{"compound": "Hf2S3O", "space_group": "P21, monoclinic", "system": "-2.4% biaxial strain in the (001) plane", "method": "GGA-PBE", "lattice constant a [Å]": 5.704, "lattice constant b [Å]": 5.839, "lattice constant c [Å]": 6.729, "density [g/cm³]": 6.983, "mean distance to the nearest neighbour [Å]": 2.288, "shortest distance from O to its first shell of neighbours [Å]": 2.083}